| Formula | Case | Functional | Remark | N 1s binding energy (referenced to the vacuum level of the adsorbate-free surface, calibrated to one measured line) [eV] | N 1s BE shift from the substrate signal [eV] | N 1s CLS in the initial-state approximation, relative to the substrate peak [eV] | Final-state (screening) contribution to the N 1s binding energy shift from the substrate line [eV] |
|---|---|---|---|---|---|---|---|
| (0001) surface of β-Si3N4 with NH2 and NH coverages of 6.0 and 6.0 nm⁻² | N atom (in Cl3H5HfN3Ti; bonded to 2 H, Ti and Hf) of the adsorbed product of the step Hf-N-H* + TiCl4 → Hf-N-TiCl3* + HCl (earlier: HfCl4 binds at N-H and loses Cl as HCl, then NH3 replaces the grafted group's Cl with NH2, releasing HCl (three times)), surface coverage 0.67 nm⁻² | r2SCAN ΔSCF on r2SCAN+rVV10 geometries | its lab check passed, but had no case like this; the product may have lower forms | 401.54 | 1.12 | 0.62 | 0.50 |